wurtzite Zn0.67Mg0.33O(0001) film sandwiched between Zr-terminated ZrN(111) electrodes under short-circuit conditions, thickness: 8 cation planes, alloy ordering: zigzag chains of the minority cation, electrodes: B1 ZrN strained to the film, domain state: single
functional: LDA on r²SCAN+rVV10 geometries
remark: the same calculation in HSE06 missed its lab check; an interface reacted; carriers spilled into the film in r2SCAN+rVV10, so barriers and fields reflect a pinned band edge, not the interface
electron injection barrier at the electrode from which the polarization points away: -0.31 eV
φBn at the interface where P points from the film into the electrode: -0.88 eV
hole barrier height for polarization directed away from the interface: 1.96 eV
p-type Schottky barrier with polarisation pointing towards the interface: 2.53 eV

a shorted capacitor of wurtzite Al0.67Sc0.33N (0001) between Ti-ended TiN(111) electrodes, 8 cation planes thick, ordered alloy with zigzag chains of the rarer cation, rock-salt TiN strained to fit the film, abrupt single-domain model, with Mo in place of the metal of the electrode's first plane at its top interface, polarized away from the top interface
functional: HSE06 band edges on the r²SCAN+rVV10 line-up
remark: this method missed its lab check; the electrode is strained by up to 5.6%; an electrode reconstructed
electron injection barrier at the electrode from which the polarization points away: 1.22 eV
φBn at the interface where P points from the film into the electrode: 2.04 eV
hole barrier height for polarization directed away from the interface: 3.06 eV
p-type Schottky barrier with polarisation pointing towards the interface: 2.24 eV